gaseous PH2(NCO), name: (isocyanato)phosphine / ωB97X-D3(BJ) / distance from central P to ligand H 1.416 Å / P–N distance 1.712 Å / angle between two P–H bonds 93 ° / angle between the P–H and P–N bonds 97 °